| formula | space group | system | functional | calculated VBM–CBM gap [eV] |
|---|---|---|---|---|
| W₃TiN₄ | Imm2, #44 | (100) surface plane, 5.7 Å slab | GGA-PBEsol | 0.00 |